orthorhombic ordered In$_{0.5}$Ga$_{0.5}$P (Pmn2$_1$), (110)-oriented surface, film 7.1 angstroms in thickness by DFT (PBEsol) → avg. NN distance r$_{NN}$ 2.413 Å, film thickness (nucleus to nucleus) 7.051 Å, shortest nearest-neighbor distance 2.272 Å
matlockite (PbFCl) (P4/nmm), (100) surface, 6.1 Å film by DFT (PBE) → electron affinity (EA) 3.10 eV
tetragonal AuPS$_4$ (I$\bar{4}$), (100)-oriented surface, film 16.4 angstroms in thickness by DFT (PBEsol) → electron affinity (EA) 5.17 eV
La2SSe2 (P-6m2) by PET-MAD-S 1.6 (machine-learned potential) → elastic stiffness coefficient c$_{44}$ 8.19 GPa